{"compound": "ordered Hf0.6Zr0.4Se2", "system": "neutral antisite Hf on the Zr sublattice (Hf_{Zr}) in a sheet, 30-atom cell", "method": "optB86b-vdW", "E_vac − E_VBM [eV]": 5.61}
{"compound": "lithium silver bismuth chloride LiAg2BiCl6", "space_group": "#146", "system": "neutral missing Ag atom (v_{Ag}) (site 2 of 2), 30-atom cell, from the pure elements", "method": "DFT-r2SCAN", "E_f [eV]": 1.17}
{"compound": "Ag2HgSiS4", "space_group": "Pmn21", "method": "DFT-r2SCAN", "harmonic mean of the directional hole effective masses [m_e]": 0.867}
{"compound": "TiMo intermetallic", "space_group": "#59", "method": "DFT-r2SCAN", "unit-cell parameter a [angstrom]": 3.161, "b lattice parameter [angstrom]": 4.469, "unit-cell parameter c [angstrom]": 9.111}
{"compound": "GdNiPd3In intermetallic", "space_group": "#160", "method": "SevenNet-0 (machine-learned potential)", "E_form [eV per atom]": -0.59}
{"compound": "Ag2ClF2(001)", "space_group": "#70", "system": "7.1 Å film", "method": "DFT-PBEsol", "work function [eV]": 6.43}
{"compound": "Nb14VSn intermetallic", "space_group": "#123", "system": "Mo at the Nb position (Mo_{Nb}) (site 3 of 5), 1 in 28", "method": "r2SCAN+SOC", "near-Fermi-level density of states (DOS, window half-width ≈ 0.4 eV) [states/eV per atom]": 1.078}
{"compound": "ordered Mg0.5Cd0.5S", "space_group": "#156", "system": "Ag at the Cd position (Ag_{Cd}) (site 2 of 3), 1 in 9", "method": "DFT-r2SCAN", "substitution energy [eV]": 2.33}